First-principles data

one-shot HSE06 on r2SCAN+rVV10 orbitals and geometries predicts that an unsupported 6-cation-layer HfO₂ (001) slab cleaved from the tetragonal P42/nmc phase (orientation given for a 3.6 × 3.6 × 5.2 Å bulk cell, 1 × 2 nitrogen atoms replacing 1 × 3 oxygen atoms per 25 Å² cell on each face) (remark: not checked against measurements) has an energy of the crystal that it was cut from relative to the bulk monoclinic (P21/c) phase of 155.5 meV per cation.
r2SCAN on r2SCAN+rVV10 geometries gives an unsupported 6-cation-layer ZrO₂ (001) slab cleaved from the tetragonal P42/nmc phase (indexed in a 3.6 × 3.6 × 5.2 Å basis, double-sided H₂O adsorption, 3 per side per 26 Å² cell) (remark: not checked against measurements) an energy of the crystal that it was cut from relative to the bulk monoclinic (P21/c) phase of 79.8 meV per cation.
r2SCAN on r2SCAN+rVV10 geometries gives an unsupported 6-cation-layer Hf₀.₅Zr₀.₅O₂ (001) slab cleaved from the tetragonal P42/nmc phase (Miller indices referred to a 3.6 × 3.6 × 5.2 Å cell, alternating Hf and Zr planes, 1 NH₃ adsorbed per 26 Å² cell on each surface) (remark: not checked against measurements) an energy of the crystal that it was cut from relative to the bulk monoclinic (P21/c) phase of 113.7 meV per cation.